DFT results

| crystal | symmetry | method | density [g/cm³] | energy above competing phases [meV/atom] | cohesive energy [eV/atom] | states at Fermi level [per eV per atom] |
|---|---|---|---|---|---|---|
| TaSe | P-3m1 | r²SCAN+rVV10 | 10.31 | 255 | 6.02 | 0.58 |
| MnRuCu3As | P3m1 | r²SCAN | 8.85 | 176 | 4.03 | 0.45 |